Crystal  Space group  Case  Method  Remark  Result
Ta2WNb3  Amm2  -  PBEsol  -  formation energy -0.02 eV per atom
CaCd3F4Cl4  Pm, monoclinic  -  rVV10  -  bulk modulus 31 GPa
magnesium indium gallium oxide Mg2In3GaO8  R-3m, rhombohedral  -2.4% biaxial strain in the (11-20) plane  PBEsol  -  lowest optical phonon at the zone centre (negative if imaginary) 82.48 cm⁻¹; mean electronic relative permittivity 3.977; long-wavelength refractive index (mean over directions) 1.994
InBr2 (indium dibromide)  C2/m, monoclinic  -  HSE06+D3  -  computed smallest direct gap 3.223 eV
scandium gallium aluminum nitride Sc2GaAlN4  I-4, tetragonal  +0.8% biaxial strain in the (001) plane  r2SCAN  -  energy relative to the unstrained cell 0.584 meV/atom; mean in-plane stress, positive in tension 0.986 GPa
strontium tantalum vanadium oxide Sr3TaVO8  R3m, rhombohedral  -  HISS  -  computed smallest direct gap 6.444 eV
Cs2HgGeS4  C2, monoclinic  -  r2SCAN  doubtful: two programs disagree under PBEsol  lattice constant c 7.267 Å
CGe8Si3  P3m1  -  PET-OMAD-S (machine-learned potential)  -  shear modulus (Hill average) 44.24 GPa; Young's modulus (Hill average) 111.6 GPa; elastic constant C11 133.2 GPa; elastic constant C12 54.42 GPa; elastic constant C13 36.56 GPa; elastic constant C33 183.0 GPa
NbMoRuPt  Pmmm  -  OFR2  -  density of states within about 0.2 eV of the Fermi level 0.739 states/eV per atom; mean Fermi velocity 5.761 10⁵ m/s
intermetallic LaAuGa6  P4/mmm, tetragonal  -  r2SCAN  -  volume 19.7 Å³ per atom
Sn2TeMoS8  P3m1  -  r²SCAN+rVV10  -  density 4.561 g/cm³; mean distance to the nearest neighbour 2.581 Å; lattice constant a 3.484 Å; lattice constant c 24.84 Å; mean distance from the Te site to its 6 nearest neighbours 2.678 Å
intermetallic V4MoAl  P4/mmm, tetragonal  -  PBEsol  -  resistivity times mean free path, ρλ (in the basal plane) 10.73 10⁻¹⁶ Ω m²; resistivity times mean free path, ρλ (along c) 16.33 10⁻¹⁶ Ω m²; Poisson's ratio (Hill average) 0.360; longitudinal speed of sound in a polycrystal 6.343 km/s; transverse speed of sound in a polycrystal 2.962 km/s; elastic Debye temperature 415.6 K
tungsten titanium vanadium carbide WTi2VC4  Pmm2, orthorhombic  -  SevenNet-l3i5 (machine-learned potential)  -  formation energy -0.32 eV per atom
ordered MgTe0.25Se0.75  Pm-3m, cubic  -2% biaxial strain in the (111) plane  mBEEF  -  energy relative to the unstrained cell 8.031 meV/atom; mean in-plane stress, positive in tension -2.958 GPa
CaZrP2O8  C2/m  -  LDA  doubtful  hole mass (harmonic mean over directions) 3.529 m_e
RbBrF2  P63/mmc  -1% biaxial strain in the (0001) plane  HISS  -  computed band gap 5.47 eV